Computed values

rhombohedral ordered AlP0.4As0.6 in No. 160 was studied in SevenNet-0 (machine-learned potential), where its volume per atom equals 22.4 Å³/atom.